Calculated properties

C6H8N2O (No. 14) by r2SCAN+rVV10 shifted to the HSE06 gap => refractive index at long wavelengths 1.74, electronic permittivity 3.02, refractive index at 589 nm 1.78, birefringence at long wavelengths 0.219, birefringence at 589 nm 0.246, Abbe number 23